Calculated properties

Within r²SCAN, orthorhombic ordered Cd0.5Mg0.5Se [Cmc21] is found to have a volume per atom of 25.7 Å³ per atom.